First-principles data

dicesium telluride (I4̄2d, tetragonal) by r2SCAN+rVV10 → magnetic moment 0.0 μB per atom
NiTaAs (Pnma, orthorhombic) by r2SCAN meta-GGA → magnetic moment 0.0 μB per atom
MoCaNa₂O₄ (Pmn2₁, orthorhombic) by r2SCAN meta-GGA → magnetic moment 0.0 μB per atom
SrRbBr₃ (Cmcm, orthorhombic) by r2SCAN meta-GGA → magnetic moment 0.0 μB per atom
RhC₂O₅ (R32, rhombohedral) by r2SCAN+rVV10 → magnetic moment 0.0 μB per atom
chalcopyrite SnBeP₂ by r2SCAN meta-GGA → magnetic moment 0.0 μB per atom
SnBiGeO₅ (P1, triclinic) by r2SCAN+rVV10 → magnetic moment 0.0 μB per atom
GaFe₃NbZr (P3̄m1, trigonal) by r2SCAN meta-GGA → magnetic moment 0.0 μB per atom
MgLi₄CsH₇ (P6₃mc, hexagonal) by r2SCAN meta-GGA → magnetic moment 0.0 μB per atom
ScCaCF (P4₂/mmc, tetragonal) by r2SCAN meta-GGA → magnetic moment 0.0 μB per atom
BiSc2Se5 (P-1) by r2SCAN+rVV10 → magnetic moment 0.0 μB per atom
AuNi₂ (P6/mmm, hexagonal) by r2SCAN meta-GGA (remark: the magnetic order is undecided) → magnetic moment 0.0 μB per atom
orthorhombic germanium(II) sulfide by r2SCAN meta-GGA → magnetic moment 0.0 μB per atom
Fe₃Ni₃La₅O₁₈ (Cm, monoclinic) by r2SCAN+U → magnetic moment 0.5 μB per atom
ordered Ta₀.₅Nb₀.₅Ir₄ (Amm2, orthorhombic) by r2SCAN meta-GGA → magnetic moment 0.0 μB per atom
SnOHBr (P2₁/m, monoclinic) by r2SCAN+rVV10 → magnetic moment 0.0 μB per atom
IrY₂Ge (P2₁/m, monoclinic) by r2SCAN meta-GGA → magnetic moment 0.0 μB per atom
ZrInSbO₆ (P321, trigonal) by r2SCAN+rVV10 → magnetic moment 0.0 μB per atom
PtN₂O₇ (P1̄, triclinic) by r2SCAN+rVV10 → magnetic moment 0.0 μB per atom
Al₈Fe₃Mn (C222, orthorhombic) by r2SCAN meta-GGA → magnetic moment 0.1 μB per atom
Mo5Se8 (R3m) by r2SCAN+rVV10 (remark: the magnetic order is undecided) → magnetic moment 0.1 μB per atom
arsenious oxide (R3m, rhombohedral) by HSE06+D3 → magnetic moment 0.0 μB per atom
NiSb₂Te₅ (P1, triclinic) by r2SCAN+rVV10 → magnetic moment 0.0 μB per atom
RuIn₂O₅ (P3̄c1, trigonal) by r2SCAN meta-GGA (remark: the magnetic order is undecided) → magnetic moment 0.2 μB per atom
Be₃ZnCu₈O₁₆ (P4̄m2, tetragonal) by r2SCAN meta-GGA (remark: the magnetic order is undecided) → magnetic moment 0.6 μB per atom
V₂OCl₄ (P1̄, triclinic) by r2SCAN+U+rVV10 → magnetic moment 0.6 μB per atom
YIF₈ (P1̄, triclinic) by r2SCAN+rVV10 → magnetic moment 0.0 μB per atom
K3Si3N5 (P-1) by HSE06 hybrid DFT → magnetic moment 0.0 μB per atom
Mn₂YGeSi (I4mm, tetragonal) by r2SCAN meta-GGA → magnetic moment 0.0 μB per atom
Ti₃S₄F (P3̄c1, trigonal) by r2SCAN+rVV10 (remark: the magnetic order is undecided) → magnetic moment 0.0 μB per atom
InPt₃As₅ (P3̄, trigonal) by r2SCAN+rVV10 → magnetic moment 0.0 μB per atom
HfCa₄As₄ (P2₁/c, monoclinic) by r2SCAN meta-GGA → magnetic moment 0.0 μB per atom